Computed values

## 3R-WS2 (R3m)
r²SCAN+D4 results
ΔH_f: -0.9 eV/atom
experiment: WS2 (P63/mmc): formation enthalpy -62 kcal/mol (298 K)